Sc-Ir-Cu compound Sc6Ir5Cu (Immm) by r²SCAN => bulk elastic modulus 163 GPa
Zn4InSe5 (R3m) by r²SCAN+rVV10 => Zn 3d electron count per atom (filled states) 10, DOS-weighted average of E − EF over occupied Zn 3d states -7.77 eV, In 5s electron count per atom (filled states) 1.4, DOS-weighted average of E − EF over occupied In 5s states -4.96 eV, In 5p electron count per atom (filled states) 1.4, Se 4p electron count per atom (filled states) 5.0
rubidium palladium scandium chloride RbPdScCl6 (P312) by r²SCAN+rVV10 => calculated smallest direct gap 2.21 eV
titanium vanadium aluminum carbide Ti2VAlC (P4/mmm) by r²SCAN => fraction of incident sunlight absorbed by an opaque specimen 48 %, VLT (10 nm film) 18 %, bandwidth of hyperbolic dispersion 0.00 eV, ⟨ε2^inter⟩ (800–2500 nm) 28